Within r2SCAN+rVV10, a surface Zr atom (bonded to 6 O, and to O of the adsorbate; 1.3 Å below the adsorbate-free surface's top heavy atom) beside intact adsorbed iPrOH on pristine monoclinic ZrO2(-111) (adsorption density 0.75 nm⁻²) is found to have a shortest bond length Zr-O of 2.11 Å, a longest bond length Zr-O of 2.22 Å and a bond length Zr-O (to the adsorbate) of 2.25 Å.